First-principles data

r²SCAN+D3(BJ) predicts that a 2D form of TaOI2 (space group C2/m) (number of layers: 1) (remark: doubtful) has a hole mass (harmonic mean over directions) of 1.339 m_e.
HSE06 hybrid DFT gives Pb4Cd2TeSe5 (space group C2) a hole mass (harmonic mean over directions) of 0.238 m_e and an energy of mixing from Pb2CdSe3 and Pb2CdTe3 in the Immm structure of 6.613 meV/atom.
DFT-LDA predicts that SrGaAlSe4 (space group P4/nbm) has a hole mass (harmonic mean over directions) of 0.698 m_e.
rev-vdW-DF2 predicts that a 2D form of TaO2I (space group Cmcm) (2-layer) has a hole mass (harmonic mean over directions) of 0.622 m_e.
DFT-LDA predicts that SrPbHf2O6 (space group Cm) has a hole mass (harmonic mean over directions) of 1.619 m_e.
r2SCAN meta-GGA predicts that a 2D form of In4Se3S (remark: doubtful) has a hole mass (harmonic mean over directions) of 3.924 m_e.
r²SCAN+rVV10 gives Pt3SeS5 (space group Cm) (remark: doubtful) a hole mass (harmonic mean over directions) of 0.550 m_e.
r²SCAN+rVV10 predicts that a 2D form of CaTlBr3 (space group P21/m) (2-layer) has a hole mass (harmonic mean over directions) of 2.390 m_e.
DFT (PBEsol) gives BiSbV2O8 (space group Pnc2) (remark: doubtful: two programs disagree under PBEsol) a hole mass (harmonic mean over directions) of 1.263 m_e.
HISS predicts that Hf6In2S (space group Fm-3m) (remark: doubtful: the gap is so narrow that the bands may be inverted) has a hole mass (harmonic mean over directions) of 0.495 m_e.
r²SCAN+D3(BJ) predicts that ScGeTaO6 (space group P42nm) has a hole mass (harmonic mean over directions) of 1.901 m_e.
r2SCAN meta-GGA predicts that CsCuSe (space group Cmcm) (remark: doubtful) has a hole mass (harmonic mean over directions) of 0.589 m_e.